[r2SCAN+rVV10] polar orthorhombic (Pca21) ZrO2 with Al on 12.5% of the cation sites and compensating vacancies on 3.12% of the O sites, clamped to the polar phase's (001) plane at 0% biaxial strain, in its own lowest orientation, one quasi-random Zr28Al4O62 cell (remark: the best-oriented polar phase is strongly distorted): mean Bader charge of Al = 2.59 e, mean Bader charge of Zr = 2.68 e, mean Bader charge of O = -1.38 e
[r2SCAN+rVV10] layered hexagonal (held flat) AlN with O on 6.25% of anion sites and compensating vacancies on 2.08% of cation sites, clamped to the wurtzite phase's (0001) plane at 0% biaxial strain, Al47N45O3 cell: mean Bader charge of Al = 2.53 e, mean Bader charge of N = -2.53 e, mean Bader charge of O = -1.75 e
[r2SCAN+rVV10] calcium and titanium co-doped AlN, hexagonal BN-like polymorph with planarity enforced, 8.33% and 8.33% of cation sites respectively, clamped to the wurtzite phase's (0001) plane at +3% biaxial strain, one quasi-random Al40Ca4Ti4N48 cell: mean Bader charge of Al = 2.52 e, mean Bader charge of Ca = 1.36 e, mean Bader charge of Ti = 2.06 e, mean Bader charge of N = -2.38 e
[r2SCAN+rVV10] magnesium and hafnium co-doped AlN, hexagonal BN-like polymorph with planarity enforced, 8.33% and 8.33% of cation sites respectively, clamped to the wurtzite phase's (0001) plane at +3% biaxial strain, one quasi-random Al40Mg4Hf4N48 cell: mean Bader charge of Al = 2.52 e, mean Bader charge of Mg = 1.70 e, mean Bader charge of Hf = 2.34 e, mean Bader charge of N = -2.44 e
[r2SCAN+rVV10] rock salt Al0.67Sc0.33N with C on 2.08% of the anion sites and O on 2.08% of the anion sites, stress-free, one quasi-random Al32Sc16CN46O cell: mean Bader charge of Al = 2.52 e, mean Bader charge of Sc = 1.89 e, mean Bader charge of N = -2.32 e, mean Bader charge of O = -1.54 e, mean Bader charge of C = -2.82 e
[r2SCAN+rVV10] rock-salt AlN co-doped with 4.17 at.% Sr and 4.17 at.% Ti (cation basis), stress-free, one quasi-random Al44Sr2Ti2N48 cell: mean Bader charge of Al = 2.54 e, mean Bader charge of Ti = 2.11 e, mean Bader charge of Sr = 1.35 e, mean Bader charge of N = -2.47 e
[r2SCAN+rVV10] sphalerite-structure AlN:(Be,Ge) with 8.33 at.% Be and 8.33 at.% Ge relative to all cations, stress-free, one quasi-random Al40Be4Ge4N48 cell: mean Bader charge of Al = 2.49 e, mean Bader charge of Ge = 2.04 e, mean Bader charge of Be = 1.73 e, mean Bader charge of N = -2.39 e
[r2SCAN+rVV10] layered hexagonal (held flat) Al0.67Sc0.33N with Ca on 2.08% of the cation sites and Si on 2.08% of the cation sites, stress-free, one quasi-random Al30Sc16SiCaN48 cell: mean Bader charge of Al = 2.51 e, mean Bader charge of Sc = 1.88 e, mean Bader charge of Ca = 1.38 e, mean Bader charge of Si = 3.12 e, mean Bader charge of N = -2.29 e
[r2SCAN+rVV10] aluminum-doped monoclinic ZrO2 (P21/c) with a dopant cation fraction of 6.25%, compensating oxygen vacancies at a site fraction of 1.56% and the dopants filling neighboring cation planes one by one along the polar phase's c direction, stress-free, Zr30Al2O63 cell: mean Bader charge of Al = 2.58 e, mean Bader charge of Zr = 2.68 e, mean Bader charge of O = -1.36 e
[r2SCAN+rVV10] sphalerite-structure AlN:(Be,Zr) with 25 at.% Be and 25 at.% Zr relative to all cations, stress-free, one quasi-random Al24Be12Zr12N48 cell: mean Bader charge of Al = 2.48 e, mean Bader charge of Zr = 2.26 e, mean Bader charge of Be = 1.73 e, mean Bader charge of N = -2.24 e
[r2SCAN+rVV10] sphalerite-structure AlN:(Zn,Ge) with 16.7 at.% Zn and 16.7 at.% Ge relative to all cations, stress-free, one quasi-random Al32Zn8Ge8N48 cell: mean Bader charge of Al = 2.49 e, mean Bader charge of Ge = 2.05 e, mean Bader charge of Zn = 1.09 e, mean Bader charge of N = -2.19 e
[r2SCAN+rVV10] zinc blende AlN with Ti on 8.33% of the cation sites and C on 8.33% of the anion sites, stress-free, one quasi-random Al44Ti4C4N44 cell: mean Bader charge of Al = 2.48 e, mean Bader charge of Ti = 1.91 e, mean Bader charge of N = -2.44 e, mean Bader charge of C = -2.42 e